Within r2SCAN+rVV10, Sc₃In₂Te₆ in C2/m is found to have a width of the photon-energy interval showing hyperbolic behaviour of 0.00 eV, a chroma C* of 3, a perceptual lightness L* of 71, an a* value of -2, a b* (yellowness/blueness) of -1 and a lowest plasma energy E_p over electric-field directions of 1.86 eV.

Within r²SCAN, LaMgCo in Cmcm is found to have a width of the photon-energy interval showing hyperbolic behaviour of 0.00 eV, a chroma C* of 4, a perceptual lightness L* of 84, an a* value of -3, a b* (yellowness/blueness) of 3 and a lowest plasma energy E_p over electric-field directions of 1.74 eV.

SrTa₃O₆ in Immm was studied in r²SCAN, where its width of the photon-energy interval showing hyperbolic behaviour equals 0.03 eV, its chroma C* equals 11, its perceptual lightness L* equals 48, its a* value equals 6, its b* (yellowness/blueness) equals -9 and its solar-weighted absorptance of a planar surface equals 67 %.

Ca3Mg2Hg3 in P63/mcm was studied in r²SCAN, where its width of the photon-energy interval showing hyperbolic behaviour equals 0.00 eV, its chroma C* equals 2, its perceptual lightness L* equals 86, its a* value equals -1, its b* (yellowness/blueness) equals 1 and its lowest plasma energy E_p over electric-field directions equals 2.88 eV.